FePdCo2 (I4/mmm) by r²SCAN -> net spin moment 1.74 Bohr magnetons per atom
orthorhombic LuFeB3P (Pbam) by GGA-PBE -> net spin moment 0.00 Bohr magnetons per atom
rhombohedral Mn3SnN (R-3m) by LAK -> net spin moment 0.00 Bohr magnetons per atom; vs measured: Mn3SnN (perovskite, Pm-3m): saturation moment per atom = 0.396 μB (ferromagnetic, per Mn atom)
trigonal MoVS4 (P-3m1) by GGA-PBE -> net spin moment 0.11 Bohr magnetons per atom
orthorhombic CrFeP (Pnma) by GGA-PBE -> net spin moment 0.00 Bohr magnetons per atom
monoclinic Cu3Mn2SbO6 (C2/m) by r²SCAN -> net spin moment 0.00 Bohr magnetons per atom
Cr2AlAs (P21), -1.5% biaxial strain in the (100) plane by GGA-PBEsol -> net spin moment 0.19 Bohr magnetons per atom
tetragonal ordered Fe3Ge0.5Si0.5 (P4/mmm), biaxial ε∥ = +2%, (001) plane by GGA-PBEsol -> net spin moment 1.54 Bohr magnetons per atom